DFT results

r2SCAN + a Boltzmann size-effect model gives Li₂PdIn intermetallic in F-43m, no. 216 (monocrystalline with (001) top facet, current flow along [110], zero surface specularity) (remark: not checked against measurements; its bulk resistivity comes from a calculation that missed its lab check) a square-wire resistivity at 295 K (5 nm wide) of 26.6 μΩ cm, a square-wire resistivity at 295 K (10 nm wide) of 17.2 μΩ cm and a square-wire resistivity at 295 K (20 nm wide) of 12.5 μΩ cm.
r2SCAN + a Boltzmann size-effect model predicts that Al₃Ir intermetallic in P6₃/mmc, no. 194 (monocrystalline, zero surface specularity, mean over crystallographic orientations) (remark: not checked against measurements; its bulk resistivity comes from a calculation that missed its lab check; the lattice has imaginary phonons at 295 K in one or more functionals) has a square-wire resistivity at 295 K (5 nm wide) of 105 μΩ cm, a square-wire resistivity at 295 K (10 nm wide) of 68.1 μΩ cm, a square-wire resistivity at 295 K (20 nm wide) of 47.9 μΩ cm and a square-wire resistivity at 295 K (50 nm wide) of 34.8 μΩ cm.
r2SCAN + a Boltzmann size-effect model gives D022 titanium trialuminide (Strukturbericht D0_22, monocrystalline, zero surface specularity, mean over crystallographic orientations) (remark: not checked against measurements; its bulk resistivity comes from a calculation that missed its lab check) a square-wire resistivity at 295 K (5 nm wide) of 36.9 μΩ cm, a square-wire resistivity at 295 K (10 nm wide) of 23.1 μΩ cm, a square-wire resistivity at 295 K (20 nm wide) of 16.1 μΩ cm and a square-wire resistivity at 295 K (50 nm wide) of 11.9 μΩ cm.
r2SCAN + SOC + a Boltzmann size-effect model gives Ru₂Al₃ intermetallic in I4/mmm, no. 139 (monocrystalline, zero surface specularity, mean over crystallographic orientations) (remark: not checked against measurements; its bulk resistivity comes from a calculation that missed its lab check) a square-wire resistivity at 295 K (5 nm wide) of 55.4 μΩ cm, a square-wire resistivity at 295 K (10 nm wide) of 34.0 μΩ cm, a square-wire resistivity at 295 K (20 nm wide) of 23.0 μΩ cm and a square-wire resistivity at 295 K (50 nm wide) of 16.3 μΩ cm.
r2SCAN + a Boltzmann size-effect model gives full-Heusler Ga₂IrLi (monocrystalline with (111) top facet, current flow in the plane of that facet and normal to [10-1], zero surface specularity) (remark: not checked against measurements; its bulk resistivity comes from a calculation that missed its lab check) a square-wire resistivity at 295 K (5 nm wide) of 33.5 μΩ cm, a square-wire resistivity at 295 K (10 nm wide) of 25.2 μΩ cm and a square-wire resistivity at 295 K (20 nm wide) of 21.2 μΩ cm.
r2SCAN + a Boltzmann size-effect model predicts that Al₂NiSc intermetallic in Cmcm, no. 63 (monocrystalline with (011) top facet, current flow in the plane of that facet and normal to [100], zero surface specularity) (remark: not checked against measurements; its bulk resistivity comes from a calculation that missed its lab check) has a square-wire resistivity at 295 K (5 nm wide) of 68.2 μΩ cm, a square-wire resistivity at 295 K (10 nm wide) of 44.5 μΩ cm and a square-wire resistivity at 295 K (20 nm wide) of 32.8 μΩ cm.
r2SCAN + a Boltzmann size-effect model predicts that tungsten aluminum boride MAB phase (monocrystalline with (110) top facet, current flow in the plane of that facet and normal to [001], zero surface specularity) (remark: not checked against measurements; its bulk resistivity comes from a calculation that missed its lab check) has a square-wire resistivity at 295 K (5 nm wide) of 189 μΩ cm, a square-wire resistivity at 295 K (10 nm wide) of 121 μΩ cm and a square-wire resistivity at 295 K (20 nm wide) of 86.8 μΩ cm.
r2SCAN + a Boltzmann size-effect model predicts that the yttrium rhodium germanide Y₂Rh₃Ge in R-3m, no. 166 (monocrystalline with (10-10) top facet, current flow in the plane of that facet and normal to [-12-10], zero surface specularity) (remark: not checked against measurements; its bulk resistivity comes from a calculation that missed its lab check) has a square-wire resistivity at 295 K (5 nm wide) of 27.6 μΩ cm, a square-wire resistivity at 295 K (10 nm wide) of 21.8 μΩ cm and a square-wire resistivity at 295 K (20 nm wide) of 18.9 μΩ cm.
r2SCAN + a Boltzmann size-effect model predicts that NbPd₂ intermetallic in Immm, no. 71 (monocrystalline with (001) top facet, current flow along [100], zero surface specularity) (remark: not checked against measurements; its bulk resistivity comes from a calculation that missed its lab check) has a square-wire resistivity at 295 K (5 nm wide) of 18.5 μΩ cm, a square-wire resistivity at 295 K (10 nm wide) of 14.0 μΩ cm and a square-wire resistivity at 295 K (20 nm wide) of 11.7 μΩ cm.
PBEsol + a Boltzmann size-effect model gives Sc₃MgRu₂ intermetallic in P4/mmm, no. 123 (monocrystalline, zero surface specularity, mean over crystallographic orientations) (remark: not checked against measurements; its bulk resistivity comes from a calculation that missed its lab check) a square-wire resistivity at 295 K (5 nm wide) of 38.1 μΩ cm, a square-wire resistivity at 295 K (10 nm wide) of 25.0 μΩ cm, a square-wire resistivity at 295 K (20 nm wide) of 18.4 μΩ cm and a square-wire resistivity at 295 K (50 nm wide) of 14.6 μΩ cm.
r2SCAN + a Boltzmann size-effect model gives CrB-type CaSi in Cmcm ((101) top surface, current along [10-1], single crystal with fully diffuse surfaces) (remark: not checked against measurements; its bulk resistivity comes from a calculation that missed its lab check) a square-wire resistivity at 295 K (5 nm wide) of 81.7 μΩ cm, a square-wire resistivity at 295 K (10 nm wide) of 57.2 μΩ cm and a square-wire resistivity at 295 K (20 nm wide) of 44.7 μΩ cm.
r2SCAN + a Boltzmann size-effect model predicts that calcium nickel nitride (CaNiN) in P4₂/mmc, no. 131 (monocrystalline with (100) top facet, current flow in the plane of that facet and normal to [010], zero surface specularity) (remark: not checked against measurements; its bulk resistivity comes from a calculation that missed its lab check) has a square-wire resistivity at 295 K (5 nm wide) of 1340 μΩ cm, a square-wire resistivity at 295 K (10 nm wide) of 714 μΩ cm and a square-wire resistivity at 295 K (20 nm wide) of 401 μΩ cm.
r2SCAN + a Boltzmann size-effect model gives the lithium silver germanide LiAg₂Ge in Fm-3m, no. 225 (monocrystalline with (111) top facet, current flow along [10-1], zero surface specularity) (remark: not checked against measurements; its bulk resistivity comes from a calculation that missed its lab check; the phonons aren't converged) a square-wire resistivity at 295 K (5 nm wide) of 37.0 μΩ cm, a square-wire resistivity at 295 K (10 nm wide) of 24.8 μΩ cm and a square-wire resistivity at 295 K (20 nm wide) of 18.8 μΩ cm.
r2SCAN + a Boltzmann size-effect model predicts that β-zirconium monosilicide (monocrystalline with (100) top facet, current flow along [001], zero surface specularity) (remark: not checked against measurements; its bulk resistivity comes from a calculation that missed its lab check) has a square-wire resistivity at 295 K (5 nm wide) of 45.5 μΩ cm, a square-wire resistivity at 295 K (10 nm wide) of 28.8 μΩ cm and a square-wire resistivity at 295 K (20 nm wide) of 19.9 μΩ cm.
r2SCAN + a Boltzmann size-effect model gives cubic Laves phase Be₂Cu (monocrystalline with (110) top facet, current flow in the plane of that facet and normal to [1-10], zero surface specularity) (remark: not checked against measurements; its bulk resistivity comes from a calculation that missed its lab check) a square-wire resistivity at 295 K (5 nm wide) of 33.1 μΩ cm, a square-wire resistivity at 295 K (10 nm wide) of 19.1 μΩ cm and a square-wire resistivity at 295 K (20 nm wide) of 11.9 μΩ cm.
r2SCAN + a Boltzmann size-effect model predicts that ditantalum nitride (Ta₂N) in P-3m1, no. 164 (monocrystalline, zero surface specularity, mean over crystallographic orientations) (remark: not checked against measurements; its bulk resistivity comes from a calculation that missed its lab check) has a square-wire resistivity at 295 K (5 nm wide) of 39.0 μΩ cm, a square-wire resistivity at 295 K (10 nm wide) of 28.6 μΩ cm, a square-wire resistivity at 295 K (20 nm wide) of 23.6 μΩ cm and a square-wire resistivity at 295 K (50 nm wide) of 20.8 μΩ cm.
RPBE + a Boltzmann size-effect model gives the yttrium ruthenium silicide YRu₂Si₂ in I4/mmm, no. 139 (monocrystalline, zero surface specularity, mean over crystallographic orientations) (remark: not checked against measurements; its bulk resistivity comes from a calculation that missed its lab check) a square-wire resistivity at 295 K (5 nm wide) of 45.1 μΩ cm, a square-wire resistivity at 295 K (10 nm wide) of 30.8 μΩ cm, a square-wire resistivity at 295 K (20 nm wide) of 23.7 μΩ cm and a square-wire resistivity at 295 K (50 nm wide) of 19.6 μΩ cm.
r2SCAN + a Boltzmann size-effect model predicts that Heusler InNi₂Sc (monocrystalline with (110) top facet, current flow along [1-10], zero surface specularity) (remark: not checked against measurements; its bulk resistivity comes from a calculation that missed its lab check) has a square-wire resistivity at 295 K (5 nm wide) of 35.7 μΩ cm, a square-wire resistivity at 295 K (10 nm wide) of 24.6 μΩ cm and a square-wire resistivity at 295 K (20 nm wide) of 19.3 μΩ cm.
r2SCAN + a Boltzmann size-effect model gives L21 AlCu₂Zr (monocrystalline with (110) top facet, current flow along [1-10], zero surface specularity) (remark: not checked against measurements; its bulk resistivity comes from a calculation that missed its lab check) a square-wire resistivity at 295 K (5 nm wide) of 43.2 μΩ cm, a square-wire resistivity at 295 K (10 nm wide) of 29.2 μΩ cm and a square-wire resistivity at 295 K (20 nm wide) of 22.5 μΩ cm.
r2SCAN + a Boltzmann size-effect model gives CsCl-type nickel monoaluminide (monocrystalline with (001) top facet, current flow along [100], zero surface specularity) (remark: not checked against measurements; its bulk resistivity comes from a calculation that missed its lab check) a square-wire resistivity at 295 K (5 nm wide) of 20.1 μΩ cm, a square-wire resistivity at 295 K (10 nm wide) of 13.6 μΩ cm and a square-wire resistivity at 295 K (20 nm wide) of 9.79 μΩ cm.
r2SCAN + a Boltzmann size-effect model predicts that α-ThSi2-type lanthanum disilicide (monocrystalline with (101) top facet, current flow in the plane of that facet and normal to [010], zero surface specularity) (remark: not checked against measurements; its bulk resistivity comes from a calculation that missed its lab check) has a square-wire resistivity at 295 K (5 nm wide) of 56.6 μΩ cm, a square-wire resistivity at 295 K (10 nm wide) of 39.6 μΩ cm and a square-wire resistivity at 295 K (20 nm wide) of 31.3 μΩ cm.
r2SCAN + a Boltzmann size-effect model predicts that rock-salt NbC in Fm-3m ((110) top surface, current in that plane and perpendicular to [1-10], single crystal with fully diffuse surfaces) (remark: not checked against measurements; its bulk resistivity comes from a calculation that missed its lab check) has a square-wire resistivity at 295 K (5 nm wide) of 33.1 μΩ cm, a square-wire resistivity at 295 K (10 nm wide) of 28.9 μΩ cm and a square-wire resistivity at 295 K (20 nm wide) of 26.7 μΩ cm.
r2SCAN + a Boltzmann size-effect model predicts that NbS in P-6m2 ((0001) top surface, current in that plane and perpendicular to [11-20], single crystal with fully diffuse surfaces) (remark: not checked against measurements; its bulk resistivity comes from a calculation that missed its lab check) has a square-wire resistivity at 295 K (5 nm wide) of 43.2 μΩ cm, a square-wire resistivity at 295 K (10 nm wide) of 32.8 μΩ cm and a square-wire resistivity at 295 K (20 nm wide) of 27.7 μΩ cm.
r2SCAN + a Boltzmann size-effect model predicts that zirconium monophosphide (ZrP) in Fm-3m, no. 225 (monocrystalline with (110) top facet, current flow in the plane of that facet and normal to [1-10], zero surface specularity) (remark: not checked against measurements; its bulk resistivity comes from a calculation that missed its lab check) has a square-wire resistivity at 295 K (5 nm wide) of 38.0 μΩ cm, a square-wire resistivity at 295 K (10 nm wide) of 33.0 μΩ cm and a square-wire resistivity at 295 K (20 nm wide) of 30.3 μΩ cm.
r2SCAN + a Boltzmann size-effect model gives HfIr₃ intermetallic in Pm-3m, no. 221 (monocrystalline, zero surface specularity, mean over crystallographic orientations) (remark: not checked against measurements; its bulk resistivity comes from a calculation that missed its lab check) a square-wire resistivity at 295 K (5 nm wide) of 27.8 μΩ cm, a square-wire resistivity at 295 K (10 nm wide) of 19.2 μΩ cm, a square-wire resistivity at 295 K (20 nm wide) of 14.8 μΩ cm and a square-wire resistivity at 295 K (50 nm wide) of 12.2 μΩ cm.
r2SCAN + a Boltzmann size-effect model predicts that theta-CuGa₂ (monocrystalline with (100) top facet, current flow along [010], zero surface specularity) (remark: not checked against measurements; its bulk resistivity comes from a calculation that missed its lab check) has a square-wire resistivity at 295 K (5 nm wide) of 18.0 μΩ cm, a square-wire resistivity at 295 K (10 nm wide) of 12.3 μΩ cm and a square-wire resistivity at 295 K (20 nm wide) of 9.34 μΩ cm.
r2SCAN + a Boltzmann size-effect model gives L12 zirconium trialuminide (monocrystalline, zero surface specularity, mean over crystallographic orientations) (remark: not checked against measurements; its bulk resistivity comes from a calculation that missed its lab check) a square-wire resistivity at 295 K (5 nm wide) of 28.6 μΩ cm, a square-wire resistivity at 295 K (10 nm wide) of 19.1 μΩ cm, a square-wire resistivity at 295 K (20 nm wide) of 14.2 μΩ cm and a square-wire resistivity at 295 K (50 nm wide) of 11.5 μΩ cm.
r2SCAN + a Boltzmann size-effect model gives CrB-type molybdenum monoboride (monocrystalline with (011) top facet, current flow in the plane of that facet and normal to [100], zero surface specularity) (remark: not checked against measurements; its bulk resistivity comes from a calculation that missed its lab check) a square-wire resistivity at 295 K (5 nm wide) of 25.8 μΩ cm, a square-wire resistivity at 295 K (10 nm wide) of 18.9 μΩ cm and a square-wire resistivity at 295 K (20 nm wide) of 15.4 μΩ cm.
r2SCAN + a Boltzmann size-effect model gives SrCu₂Ga intermetallic in R-3m, no. 166 (monocrystalline with (10-10) top facet, current flow in the plane of that facet and normal to [-12-10], zero surface specularity) (remark: not checked against measurements; its bulk resistivity comes from a calculation that missed its lab check) a square-wire resistivity at 295 K (5 nm wide) of 230 μΩ cm, a square-wire resistivity at 295 K (10 nm wide) of 159 μΩ cm and a square-wire resistivity at 295 K (20 nm wide) of 119 μΩ cm.
r2SCAN + a Boltzmann size-effect model gives pentatitanium trisilicide (Ti₅Si₃) in P6₃/mcm, no. 193 (monocrystalline with (10-11) top facet, current flow along [-12-10], zero surface specularity) (remark: not checked against measurements; its bulk resistivity comes from a calculation that missed its lab check) a square-wire resistivity at 295 K (5 nm wide) of 111 μΩ cm, a square-wire resistivity at 295 K (10 nm wide) of 84.8 μΩ cm and a square-wire resistivity at 295 K (20 nm wide) of 72.0 μΩ cm.
r2SCAN + a Boltzmann size-effect model gives the scandium ruthenium carbide ScRu₃C in Pm-3m, no. 221 (monocrystalline with (111) top facet, current flow in the plane of that facet and normal to [10-1], zero surface specularity) (remark: not checked against measurements; its bulk resistivity comes from a calculation that missed its lab check) a square-wire resistivity at 295 K (5 nm wide) of 37.9 μΩ cm, a square-wire resistivity at 295 K (10 nm wide) of 25.5 μΩ cm and a square-wire resistivity at 295 K (20 nm wide) of 19.2 μΩ cm.
r2SCAN + a Boltzmann size-effect model predicts that 9R lithium (monocrystalline with (10-11) top facet, current flow in the plane of that facet and normal to [-12-10], zero surface specularity) (remark: not checked against measurements) has a square-wire resistivity at 295 K (5 nm wide) of 32.4 μΩ cm, a square-wire resistivity at 295 K (10 nm wide) of 20.2 μΩ cm and a square-wire resistivity at 295 K (20 nm wide) of 14.1 μΩ cm.